Computed values

r2SCAN+rVV10//rev-vdW-DF2 gives the N2H4* → NH2NH* + H* step on the (111) facet of Ir precovered with 1.9 hfac per nm² (1.61 nm² cell, hfac: hexafluoroacetylacetonate) (remark: the same calculation in rev-vdW-DF2 missed its lab check on clean surfaces' barriers; the barrier may be too high, as the path starts above the reactants' lowest state; the clean surface's cell may differ in width) a transition-state destabilization relative to the clean surface, both energies referenced to the gas (positive = less stable) of -0.18 eV. RPBE//rev-vdW-DF2 predicts that the reaction (CH3)2NNH2* → N(CH3)2* + NH2* on Ru(0001) precovered with 1.9 (Cp) per nm² (1.59 nm² cell) (remark: the clean surface's cell may differ in width) has a transition-state destabilization relative to the clean surface, both energies referenced to the gas (positive = less stable) of 0.80 eV. rev-vdW-DF2 predicts that the reaction Rh(EtCp)(cod)* → Rh(EtCp)* + cod* on Rh(211) precovered with 7.9 O per nm² (1.78 nm² cell, cod: 1,5-cyclooctadiene) (remark: this method missed its lab check on clean surfaces' barriers; the layer rearranges into a higher form than its reference, and a lower one may exist; the clean surface was searched harder than the layer; DFT didn't follow the whole path; it binds differently on the clean surface; the clean surface's value is doubtful) has a transition-state destabilization relative to the clean surface, both energies referenced to the gas (positive = less stable) of 2.99 eV. RPBE//rev-vdW-DF2 predicts that the reaction chd* → cyclo[CH2CHCHCHCHCH]* + H* on Mo(110) precovered with 2.3 acac per nm² (1.75 nm² cell, acac: acetylacetonate, chd: 1,3-cyclohexadiene) (remark: the layer has a lower arrangement that the search missed; the clean surface's cell may differ in width) has a transition-state destabilization relative to the clean surface, both energies referenced to the gas (positive = less stable) of 1.98 eV. rev-vdW-DF2 predicts that the reaction Cu(hfac)(vtms)* → Cu(CF3C(O)CC(CF3)O)(vtms)* + H* on Al-terminated θ-CuAl2(001) precovered with 1.6 CH3CH(CH2)CH3 per nm² (1.83 nm² cell, hfac: hexafluoroacetylacetonate, vtms: vinyltrimethylsilane, SiC5H12) (remark: this method missed its lab check on clean surfaces' barriers; the layer has a lower arrangement that the search missed; the clean surface was searched harder than the layer; the clean surface's value is doubtful; it binds differently on the clean surface) has a transition-state destabilization relative to the clean surface, both energies referenced to the gas (positive = less stable) of 0.48 eV. r2SCAN+rVV10//rev-vdW-DF2 gives the reaction Ti(CH3)Cl3* → Ti(CH2)Cl3* + H* on Al-terminated γ-TiAl(110) precovered with 8.8 CH3 per nm² (1.37 nm² cell) (remark: the same calculation in rev-vdW-DF2 missed its lab check on clean surfaces' barriers; the layer has a lower arrangement that the search missed; the surface itself rearranges; the search may have missed a lower arrangement of the layer; may include a further rebuilding of the surface; the layer is metastable; only an estimate, as no saddle converged; the slab's lower magnetic state isn't used) a transition-state destabilization relative to the clean surface, both energies referenced to the gas (positive = less stable) of 0.86 eV.